Within ωB97M-V//ωB97X-D3(BJ), gaseous CrO2Me (name: methyldioxochromium) (remark: not checked against measurements) is found to have an adiabatic ionization energy (rearranged cation) of 7.61 eV. the gas-phase dissociative ionization e⁻ + SiMe2Br → SiMe2 + Br⁺ + 2 e⁻ was studied in B2GP-PLYP-D3(BJ)//ωB97X-D3(BJ) (remark: not checked against measurements), where its thermodynamic energy threshold E_thr at 0 K equals 14.82 eV.